Simulation summary

monoclinic Na3ScBr6 in C2/m, #12, ion: Na, by: vacancy; the learned potential PET-MAD (on structures that it relaxed and DFT didn't); MLIP energy barrier for sodium migration via the vacancy mechanism 0.35 eV; activation energy for sodium migration in all three dimensions by the vacancy mechanism, from a machine-learned interatomic potential 0.58 eV
tetragonal Sr2MnFeO6 in P4/mmm, #123, neutral O vacancy (V_O), O-rich; r²SCAN+U; defect formation enthalpy ΔH_f 0.46 eV
Gd3Pd in Pnma; r2SCAN; largest site-resolved magnetic moment 7.31 μ_B; magnetization 2.41 T; modulus of the electron spin polarization P(E_F) 33 %; FM stabilisation energy against the most favourable competing order 7 meV per magnetic atom
ZnGaPS in R3m; HSE06; computed smallest direct band-gap energy E_g,dir 2.90 eV
tetragonal BaLa2PdO5 in P4/mbm, #127; r2SCAN; formation enthalpy -2.90 eV per atom
monoclinic Ho2LuNi2 in C2/m, #12, species: H2; r2SCAN; −ΔE_rxn for H2 uptake 2.33 eV per molecule; H2 uptake by weight in the first reaction step 0.16 %
tetragonal PtIn2(100) in I4/mcm, #140; PBE; specific surface energy 0.70 J/m^2
CsCl-type RuSi in Pm-3m, #221, face: (1 0 0); r²SCAN+rVV10, with faces that PET-OMat relaxed and DFT didn't; formation energy of a 5 nm nanoparticle (slabs relaxed with an MLIP only) -0.513 eV per atom
H3C–Si–CH2–Si–OH surface dimer under −1% strain; r²SCAN ΔSCF with a full core hole; core-level shift (CLS) of O 1s 0.13 eV; ΔBE(Si 2p, left atom) 0.73 eV
MnI2 in P-3m1; r²SCAN+rVV10; largest site-resolved magnetic moment 4.54 μ_B; magnetization 0.00 T; FM stabilisation energy against the most favourable competing order -4 meV per magnetic atom [expt.: ordered moment = 4.6 μB (trigonal, for Mn, 1.3 K)]
monoclinic Ba5Ta2O10 in Pm, #6; r2SCAN; formation enthalpy -3.13 eV per atom
triclinic SrAl2GeO6 in P-1, #2; PBEsol; computed smallest direct band-gap energy E_g,dir 3.89 eV